Q: What does r2SCAN meta-GGA give for neutral antisite Sc on the Hf sublattice in MgSc2Hf (R-3m) (36-atom cell)?
A: The density of electronic states g(E) within roughly 0.4 eV on either side of the Fermi level is 1.128 states/eV per atom.

Q: What does PBEsol+U give for a Cl dopant on an O site in CaCu6O8 (Fm-3m) (1 in 32)?
A: The density of electronic states g(E) within roughly 0.4 eV on either side of the Fermi level is 0.439 states/eV per atom.

Task: estimate the HSE06 hybrid DFT result for a neutral B interstitial in Ba7Bi3O2 (I4/mmm) (24-atom cell) (remark: doubtful: the average over energy may be far from the value at the Fermi level itself, and can even change the other way).
Answer: density of electronic states g(E) within roughly 0.4 eV on either side of the Fermi level 0.253 states/eV per atom

Q: What does DFT-LDA give for AlB2 (P6/mmm)?
A: The density of electronic states g(E) within roughly 0.4 eV on either side of the Fermi level is 0.138 states/eV per atom.

Task: estimate the MS-PBEl result for a neutral H interstitial in Mg5Sc6Al (Cmmm) (36-atom cell).
Answer: density of electronic states g(E) within roughly 0.4 eV on either side of the Fermi level 0.832 states/eV per atom

Q: What does r2SCAN meta-GGA give for a neutral Cu vacancy defect in Cu6InO8Cl (Fm-3m) (32-atom cell)?
A: The density of electronic states g(E) within roughly 0.4 eV on either side of the Fermi level is 0.419 states/eV per atom.

Task: estimate the HSE06 hybrid DFT result for an Al dopant on a Nb site in L12 NbRu3 (12.5% Al).
Answer: density of electronic states g(E) within roughly 0.4 eV on either side of the Fermi level 0.835 states/eV per atom

Task: estimate the rev-vdW-DF2 result for an As dopant on a Si site (site 2 of 3) in La2Pt3NiSi4 (C222) (1 in 12).
Answer: density of electronic states g(E) within roughly 0.4 eV on either side of the Fermi level 0.530 states/eV per atom

Q: What does HSE06 hybrid DFT give for a Pb dopant on an Al site in ScTiCu4GaAl (P4/mmm) (1 in 4)?
A: The density of electronic states g(E) within roughly 0.4 eV on either side of the Fermi level is 0.239 states/eV per atom.

Q: What does r2SCAN-L give for Sn substituting for Nb in NbMoN (P3m1) (1 in 9)?
A: The density of electronic states g(E) within roughly 0.4 eV on either side of the Fermi level is 0.634 states/eV per atom.

Task: estimate the r2SCAN meta-GGA result for a Be dopant on a Ge site (site 2 of 2) in hexagonal FeGe (P6/mmm) (1 in 18).
Answer: density of electronic states g(E) within roughly 0.4 eV on either side of the Fermi level 0.536 states/eV per atom, spin polarization around the Fermi energy -5.00 %, total magnetic moment per cell 39.24 μ_B and maximum local spin moment 2.376 μ_B

Task: estimate the r2SCAN meta-GGA result for a neutral H interstitial in Y2Fe3Al (P63/mmc) (36-atom cell).
Answer: density of electronic states g(E) within roughly 0.4 eV on either side of the Fermi level 1.015 states/eV per atom, spin polarization around the Fermi energy -45.10 %, total magnetic moment per cell 34.11 μ_B and maximum local spin moment 2.607 μ_B